Simulation summary

| Crystal | Space group | Method | Result |
|---|---|---|---|
| CdGaAsS | R3m | PET-MAD-S 1.6 (machine-learned potential) | elastic stiffness coefficient c44 25.94 GPa; Hill-averaged Poisson ratio 0.293; longitudinal sound velocity vl (polycrystalline) 4.463 km/s; polycrystalline shear wave velocity 2.414 km/s; Debye temperature (elastic) 278.1 K |
| SrMg₂S₃ | P3̄m1 | PET-OMAD-S (machine-learned potential) | elastic stiffness coefficient c44 45.35 GPa; Hill-averaged Poisson ratio 0.239; longitudinal sound velocity vl (polycrystalline) 6.164 km/s; polycrystalline shear wave velocity 3.610 km/s; Debye temperature (elastic) 437.7 K |
| Cd3Hg2S3Se2 | R3m | Stillinger-Weber (force field) | elastic stiffness coefficient c44 27.65 GPa; Hill-averaged Poisson ratio 0.276; longitudinal sound velocity vl (polycrystalline) 3.957 km/s; polycrystalline shear wave velocity 2.200 km/s; Debye temperature (elastic) 245.9 K |
| AgLu₂Mg | Fm3̄m | HSE | elastic stiffness coefficient c44 43.29 GPa; Hill-averaged Poisson ratio 0.273; longitudinal sound velocity vl (polycrystalline) 3.440 km/s; polycrystalline shear wave velocity 1.923 km/s; Debye temperature (elastic) 219.8 K |
| RuMoGe | P6̄m2 | PET-MAD-S 1.6 (machine-learned potential) | elastic stiffness coefficient c44 65.23 GPa; Hill-averaged Poisson ratio 0.320; longitudinal sound velocity vl (polycrystalline) 5.492 km/s; polycrystalline shear wave velocity 2.827 km/s; Debye temperature (elastic) 386.0 K |
| Sn2GeSi | P-4m2 | SOGGA | elastic stiffness coefficient c44 42.76 GPa; Hill-averaged Poisson ratio 0.256; calculated Vickers hardness (empirical relation) 5.116 GPa; longitudinal sound velocity vl (polycrystalline) 4.487 km/s; polycrystalline shear wave velocity 2.571 km/s; Debye temperature (elastic) 282.1 K |
| MnRu2As | Fm-3m | HSE | elastic stiffness coefficient c44 76.83 GPa; maximum local spin moment 3.992 Bohr magnetons; Hill-averaged Poisson ratio 0.320; longitudinal sound velocity vl (polycrystalline) 5.836 km/s; polycrystalline shear wave velocity 3.001 km/s; Debye temperature (elastic) 421.2 K |
| In4P2AsSb | P-4m2 | GGA-PBEsol | elastic stiffness coefficient c44 33.65 GPa; Hill-averaged Poisson ratio 0.301; calculated Vickers hardness (empirical relation) 3.908 GPa; longitudinal sound velocity vl (polycrystalline) 4.151 km/s; polycrystalline shear wave velocity 2.215 km/s; Debye temperature (elastic) 241.9 K |